1. cubic molybdenum (Im-3m, no. 229), interstitial B at the 1/2⟨111⟩ edge dislocation, slip vector 1/2⟨111⟩ on (110), line sense along ⟨112⟩, one defect per 7.7 Å of dislocation length: RPBE on PBEsol geometries (remark: the same calculation in r2SCAN missed its lab check in other metals) defect–dislocation binding energy, positive for attraction 2.17 eV
2. vapor-phase conversion of WOCl4 and SiH(CH3)3 into WH(O)Cl3 and SiCl(CH3)3 by exchange of ligands: ωB97X-D3(BJ) length of the reacting W–Cl bond in the first reactant 2.28 Å, W–Cl Mayer bond order in the first reactant (reacting bond) 1.10, q(W) (Hirshfeld, reactant 1) 0.69 e, second reactant's reacting Si–H bond length 1.49 Å, Si–H Mayer bond order in the second reactant (reacting bond) 0.94, Hirshfeld charge at the Si center of the second reactant 0.36 e
3. Si(111), with one H on each top Si atom, etch step (*Si)2Si(OH)2 + H2O(g) + H2O(g) → (*Si)Si(OH)3 + *SiH + H2O(g) (H2O breaking the Si-Si back bond, with a second H2O as the proton's relay; once the site has reacted with 1 H2O), 1.15 nm² cell: rev-vdW-DF2//r²SCAN+rVV10 (remark: not checked against measurements; other bonds change too) energy of the separated products relative to the separated reactants -0.63 eV, energy change from the separated reactants to the products as adsorbed, desorption not included -0.90 eV, E_des(product) 0.26 eV
4. the reaction cyclo[C(CHC)CHCHCHCH]* + O* → cyclo[C(CHC)CCHCHCH]* + OH* on Ir(111): optB88-vdW//rev-vdW-DF2 (remark: the same calculation in rev-vdW-DF2 missed its lab check; the barrier may be too low, as DFT didn't follow the whole path) ΔE‡ from the separately adsorbed reactants 1.52 eV
5. P42/nmc-phase HfO2 whose cation sites are 3.12% Mg and whose O sites are 1.56% vacant, the vacancies compensating the dopant, lattice-matched to the polar phase's (111) plane under +2% biaxial strain, own minimum-energy orientation, cation disorder from a single Hf31MgO63 SQS: LDA (remark: not checked against measurements; the tetragonal cell is distorted, and is tetragonal only on average) shortest pseudocubic lattice parameter 5.032 Å, median of the three pseudocubic lattice parameters 5.044 Å, longest cell edge in the pseudocubic setting 5.154 Å
6. antiferroelectric lead(II) zirconate, yttrium substituting for lead (YPb), at the 4h Wyckoff position, 8-fold O coordination averaging 2.73 Å, pure elements as reservoirs: HSE06 (remark: a hybrid suits this metal reservoir poorly; not checked against measurements) defect formation energy at mid-gap -5.89 eV, preferred defect charge q with the electron chemical potential at mid-gap 1 e, formation energy (charge +1, Fermi level at VBM) -7.83 eV, formation energy (charge -1, Fermi level at VBM) -0.61 eV
7. otherwise H-covered Si(001)-2×1, with its top layer of Ge, reaction AsHC(CH3)3* → AsH2* + CH2C(CH3)2(g) (β-hydride elimination; the group's β H atom goes to the As atom that bore the alkyl) at the two atoms of one dimer (Ge-AsHC(CH3)3 and Ge-H), 2.36 nm² cell: HSE06-D3(BJ)//r²SCAN+rVV10 (remark: not checked against measurements; a lower path may exist; a structure isn't fully relaxed) energy barrier 2.42 eV, reverse barrier from the adsorbed products 1.42 eV
8. bare RuAl (110) substrate, surface Al atom (bonded to 6 Ru and 4 Al, and to C of the adsorbate; level with the adsorbate-free surface's top heavy atom) beside reacted Pt(MeCp)Me3 (split into C8H12Pt (on Al and Ru), CH3 (on Al and Ru) and H (on Ru)), coverage = 1.00/nm2: r²SCAN on r²SCAN+rVV10 geometries (remark: other products may be lower) atoms-in-molecules (AIM) charge on Al in the ground state 1.96 e, Bader charge on Al in the core-hole state, including the charge of the hole 0.60 e